crystal  functional  result
Sc_S in free-standing monolayer 2H-WS2  DFT-HSE06  favoured charge state q for E_F in the middle of the gap 0.00 e; upper end of the range of stable charges 1 e; stable charge state, min. -1 e
single Ti-for-Mo substitution in a freestanding 2H-MoS2 monolayer strained in plane to ε_xx = ε_yy = −2%  r²SCAN+rVV10  favoured charge state q for E_F in the middle of the gap -1 e